* MgAs2 (space group Pna21): MACE-MPA-0 (machine-learned potential) Voigt–Reuss–Hill shear modulus 14.39 GPa, Hill-averaged Young's modulus 39.50 GPa, frequency of the highest optical mode at Γ in the computed cell 282.1 cm⁻¹, VRH Poisson's ratio 0.373, isotropic aggregate V_P 4.507 km s⁻¹, isotropic aggregate V_S 2.028 km s⁻¹
* Ti5Mo3 (space group P4/mmm): EAM (force field) Voigt–Reuss–Hill shear modulus 68.53 GPa, Hill-averaged Young's modulus 178.9 GPa, elastic tensor component C11 227.6 GPa, elastic tensor component C12 124.0 GPa, elastic tensor component C13 125.7 GPa, elastic tensor component C33 182.0 GPa
* HfIrCoAl (space group F-43m): PET-OMat-S (machine-learned potential) Voigt–Reuss–Hill shear modulus 64.54 GPa, Hill-averaged Young's modulus 173.7 GPa, elastic tensor component C11 238.8 GPa, elastic tensor component C12 162.4 GPa, elastic tensor component C44 91.72 GPa, VRH Poisson's ratio 0.346
* Pb3SnS2Se2 (space group P4/mmm): PET-OMat-S (machine-learned potential) Voigt–Reuss–Hill shear modulus 23.67 GPa, Hill-averaged Young's modulus 61.17 GPa, elastic tensor component C11 79.68 GPa, elastic tensor component C12 52.64 GPa, elastic tensor component C13 14.98 GPa, elastic tensor component C33 117.2 GPa
* Cs2ScAgF6 (space group Fm-3m): GGA-PBEsol Voigt–Reuss–Hill shear modulus 13.69 GPa, Hill-averaged Young's modulus 37.57 GPa, VRH Poisson's ratio 0.372, isotropic aggregate V_P 3.669 km s⁻¹, isotropic aggregate V_S 1.657 km s⁻¹, Θ_D (elastic) 213.3 K
* Hf5TiTe6 (space group P-62m): PET-OMat-S (machine-learned potential) Voigt–Reuss–Hill shear modulus 64.00 GPa, Hill-averaged Young's modulus 158.8 GPa, frequency of the highest optical mode at Γ in the computed cell 222.1 cm⁻¹, formation energy referenced to the P-6m2 phases of TiTe and HfTe 2.965 meV/atom, VRH Poisson's ratio 0.241, isotropic aggregate V_P 4.299 km s⁻¹
* SrCaGeS4 (space group Fdd2): PET-OMat-S (machine-learned potential) Voigt–Reuss–Hill shear modulus 19.20 GPa, Hill-averaged Young's modulus 49.90 GPa, frequency of the highest optical mode at Γ in the computed cell 384.6 cm⁻¹, formation energy referenced to the Fddd phases of Ca2GeS4 and Sr2GeS4 0.337 meV/atom, VRH Poisson's ratio 0.300, isotropic aggregate V_P 4.801 km s⁻¹
* SrAl2O4 (strontium aluminate) (space group C2): SevenNet-0+D3(BJ) (machine-learned potential) Voigt–Reuss–Hill shear modulus 42.01 GPa, Hill-averaged Young's modulus 106.6 GPa, VRH Poisson's ratio 0.269, isotropic aggregate V_P 6.143 km s⁻¹, isotropic aggregate V_S 3.455 km s⁻¹, Θ_D (elastic) 476.5 K
* Cd2Hg2SeTe3 (space group P-4m2): GGA-PBEsol Voigt–Reuss–Hill shear modulus 14.02 GPa, Hill-averaged Young's modulus 38.02 GPa, elastic tensor component C11 67.19 GPa, elastic tensor component C12 27.45 GPa, elastic tensor component C13 38.31 GPa
* Hg2ZnTe3 (space group I-4m2): GGA-PBEsol Voigt–Reuss–Hill shear modulus 16.49 GPa, Hill-averaged Young's modulus 44.03 GPa, elastic tensor component C11 70.27 GPa, elastic tensor component C12 24.98 GPa, elastic tensor component C13 37.89 GPa, elastic tensor component C33 58.00 GPa
* InGaS2 (space group C2/c): PET-OMat-S (machine-learned potential) Voigt–Reuss–Hill shear modulus 8.17 GPa, Hill-averaged Young's modulus 20.73 GPa, frequency of the highest optical mode at Γ in the computed cell 363.6 cm⁻¹, VRH Poisson's ratio 0.268, isotropic aggregate V_P 2.570 km s⁻¹, isotropic aggregate V_S 1.446 km s⁻¹
* MnFeNi2 (space group R3m): MEAM (force field) Voigt–Reuss–Hill shear modulus 61.35 GPa, Hill-averaged Young's modulus 164.1 GPa, elastic tensor component C11 278.8 GPa, elastic tensor component C12 126.8 GPa, elastic tensor component C13 106.7 GPa, elastic tensor component C33 273.8 GPa
* Hf4Ti4C5 (space group R3m): PET-MAD-S 1.6 (machine-learned potential) Voigt–Reuss–Hill shear modulus 120.5 GPa, Hill-averaged Young's modulus 284.0 GPa, elastic tensor component C11 336.5 GPa, elastic tensor component C12 69.16 GPa, elastic tensor component C13 56.40 GPa, elastic tensor component C33 292.4 GPa
* chalcopyrite-type zinc tin antimonide: GGA-PBEsol Voigt–Reuss–Hill shear modulus 23.25 GPa, Hill-averaged Young's modulus 59.91 GPa, elastic tensor component C11 68.35 GPa, elastic tensor component C12 37.05 GPa, elastic tensor component C13 36.13 GPa, elastic tensor component C33 69.23 GPa
* NaCaCoH6 (space group F-43m): GGA-PBEsol Voigt–Reuss–Hill shear modulus 33.28 GPa, Hill-averaged Young's modulus 80.78 GPa, elastic tensor component C11 91.62 GPa, elastic tensor component C12 24.71 GPa, elastic tensor component C44 33.16 GPa
* Sn2GeSi (space group P21/m): SevenNet-0+D3(BJ) (machine-learned potential) Voigt–Reuss–Hill shear modulus 12.34 GPa, Hill-averaged Young's modulus 34.22 GPa, VRH Poisson's ratio 0.386, estimated Vickers hardness (empirical correlation) 1.864 GPa, isotropic aggregate V_P 3.629 km s⁻¹, isotropic aggregate V_S 1.563 km s⁻¹
* Ti2MnF9 (space group P-3m1): PET-OMat-S (machine-learned potential) Voigt–Reuss–Hill shear modulus 34.38 GPa, Hill-averaged Young's modulus 90.43 GPa, elastic tensor component C11 129.3 GPa, elastic tensor component C12 43.67 GPa, elastic tensor component C13 69.94 GPa, elastic tensor component C33 107.7 GPa
* ZrTi5Fe4Cu2 (space group I4/mmm): PET-OMat-S (machine-learned potential) Voigt–Reuss–Hill shear modulus 52.55 GPa, Hill-averaged Young's modulus 140.5 GPa, frequency of the highest optical mode at Γ in the computed cell 281.8 cm⁻¹, formation energy referenced to the P4/mmm phases of Zr3Fe2Cu and Ti3Fe2Cu 32.20 meV/atom, VRH Poisson's ratio 0.337, isotropic aggregate V_P 5.623 km s⁻¹
* InGaAl4P2Sb4 (space group Cm): PET-OMat-S+D3(BJ) (machine-learned potential) Voigt–Reuss–Hill shear modulus 30.94 GPa, Hill-averaged Young's modulus 79.01 GPa, frequency of the highest optical mode at Γ in the computed cell 432.7 cm⁻¹, formation energy referenced to the Imm2 phases of GaAl2PSb2 and InAl2PSb2 0.788 meV/atom, VRH Poisson's ratio 0.277, estimated Vickers hardness (empirical correlation) 4.672 GPa
* Ca2VO4 (space group Pbam): GGA-PBEsol Voigt–Reuss–Hill shear modulus 76.77 GPa, Hill-averaged Young's modulus 195.1 GPa, maximum spin magnetic moment on a single atom 0.817 Bohr magnetons, VRH Poisson's ratio 0.270, isotropic aggregate V_P 7.843 km s⁻¹, isotropic aggregate V_S 4.400 km s⁻¹
* ZrNb3Al2C2 (space group P3m1): PET-OMAD-S (machine-learned potential) Voigt–Reuss–Hill shear modulus 100.7 GPa, Hill-averaged Young's modulus 246.4 GPa, elastic tensor component C11 266.5 GPa, elastic tensor component C12 76.49 GPa, elastic tensor component C13 95.37 GPa, elastic tensor component C33 271.4 GPa
* La6NO5 (space group C2/m): MACE-MPA-0 (machine-learned potential) Voigt–Reuss–Hill shear modulus 62.60 GPa, Hill-averaged Young's modulus 163.4 GPa, VRH Poisson's ratio 0.305, isotropic aggregate V_P 5.416 km s⁻¹, isotropic aggregate V_S 2.868 km s⁻¹, Θ_D (elastic) 372.1 K
* Zr6MnSn2 (space group P-62m): PET-OMat-S (machine-learned potential) Voigt–Reuss–Hill shear modulus 49.65 GPa, Hill-averaged Young's modulus 128.3 GPa, elastic tensor component C11 170.0 GPa, elastic tensor component C12 71.49 GPa, elastic tensor component C13 79.53 GPa, elastic tensor component C33 129.5 GPa
* Ni8Cu3 (space group C2/m): EAM (force field) Voigt–Reuss–Hill shear modulus 73.32 GPa, Hill-averaged Young's modulus 193.1 GPa, VRH Poisson's ratio 0.317, isotropic aggregate V_P 5.569 km s⁻¹, isotropic aggregate V_S 2.883 km s⁻¹, Θ_D (elastic) 428.2 K
* AgInS2O8 (space group C2/m): MACE-MPA-0 (machine-learned potential) Voigt–Reuss–Hill shear modulus 17.50 GPa, Hill-averaged Young's modulus 45.72 GPa, frequency of the highest optical mode at Γ in the computed cell 1174 cm⁻¹, VRH Poisson's ratio 0.306, isotropic aggregate V_P 4.001 km s⁻¹, isotropic aggregate V_S 2.115 km s⁻¹
* Ga6NP3As2 (space group Pm): GFN1-xTB (tight binding) Voigt–Reuss–Hill shear modulus 35.35 GPa, Hill-averaged Young's modulus 90.07 GPa, VRH Poisson's ratio 0.274, estimated Vickers hardness (empirical correlation) 5.338 GPa, isotropic aggregate V_P 5.084 km s⁻¹, isotropic aggregate V_S 2.836 km s⁻¹
* Ta4NbFe (space group C2/m): PET-OMat-S (machine-learned potential) Voigt–Reuss–Hill shear modulus 50.85 GPa, Hill-averaged Young's modulus 140.1 GPa, frequency of the highest optical mode at Γ in the computed cell 224.1 cm⁻¹, formation energy referenced to the C2/m phases of Ta5Fe and Nb5Fe -21.12 meV/atom, VRH Poisson's ratio 0.377, isotropic aggregate V_P 4.258 km s⁻¹
* CaPtGa2 (space group Cmcm): PET-OMAD-S (machine-learned potential) Voigt–Reuss–Hill shear modulus 33.12 GPa, Hill-averaged Young's modulus 86.08 GPa, VRH Poisson's ratio 0.299, isotropic aggregate V_P 3.720 km s⁻¹, isotropic aggregate V_S 1.990 km s⁻¹, Θ_D (elastic) 249.8 K
* NaHgPbSb (space group F-43m): DFT-LDA Voigt–Reuss–Hill shear modulus 9.66 GPa, Hill-averaged Young's modulus 27.00 GPa, elastic tensor component C11 56.64 GPa, elastic tensor component C12 37.15 GPa, elastic tensor component C44 9.61 GPa
* Ru2BiO6 (space group P-31m): MACE-MPA-0 (machine-learned potential) Voigt–Reuss–Hill shear modulus 35.29 GPa, Hill-averaged Young's modulus 93.95 GPa, elastic tensor component C11 160.4 GPa, elastic tensor component C12 87.26 GPa, elastic tensor component C13 69.25 GPa, elastic tensor component C33 99.50 GPa
* CsSrBiBr6 (space group P312): r²SCAN Voigt–Reuss–Hill shear modulus 3.25 GPa, Hill-averaged Young's modulus 8.73 GPa, elastic tensor component C11 19.35 GPa, elastic tensor component C12 12.32 GPa, elastic tensor component C13 7.43 GPa
* HfTi5Si4 (space group P4/m): PET-MAD-S 1.6 (machine-learned potential) Voigt–Reuss–Hill shear modulus 94.08 GPa, Hill-averaged Young's modulus 226.2 GPa, frequency of the highest optical mode at Γ in the computed cell 425.3 cm⁻¹, formation energy referenced to the P4/mbm phases of Hf3Si2 and Ti3Si2 19.57 meV/atom, VRH Poisson's ratio 0.202, isotropic aggregate V_P 6.695 km s⁻¹